Within r2SCAN+rVV10, the etch step (*O)2(*S)SiF + CH3F(g) → (*O)2SiF2 + *S(CH3) (CH3F breaking the Si-S back bond; S in place of one of the site's O neighbours) on α-cristobalite SiO2(101) with 4.9 single silanols per nm² (1.63 nm² cell) is found to have a HOMO level of the slab before the etch step (E_vac = 0) of -7.27 eV and a vacuum-referenced lowest unoccupied eigenvalue of the slab prior to the step of -1.59 eV.